DFT results

With HSE06+SOC, we obtain for p-type conduction in kaolinite Al2Si2O9H4 (remark: The holes are so heavy that they may hop rather than move in bands, which the calculation assumes) a Seebeck coefficient at 900 K (doping 1e+18 per cm³) of 845 μV/K, a Seebeck coefficient at 900 K (doping 1e+19 per cm³) of 646 μV/K, a Seebeck coefficient at 900 K (doping 1e+20 per cm³) of 448 μV/K and a Seebeck coefficient at 900 K (doping 1e+21 per cm³) of 248 μV/K.
Calculations on cubic Ti8CN7 (space group #225) with r²SCAN (remark: without LO-TO splitting) yield a top optical phonon of 677 cm⁻¹.